Computed values

1. rhombohedral GST124 (R3m, No. 160), Sb-on-Ge antisite defect, growth conditions most conducive to defect formation: r2SCAN+rVV10 with HSE06 band edges formation energy with Fermi level in mid gap 0.30 eV